Na5MnO4 (Pmn21), non-spin-polarized by PBE -> ΔE vs. FM start 1669 meV per Mn atom
Ge13Si3 (Cm), -1.5% uniaxial strain along [010], other dimensions held by PBE -> E(ε) − E(0) 2.372 meV per atom, σ (uniaxial, tension positive) -2.160 GPa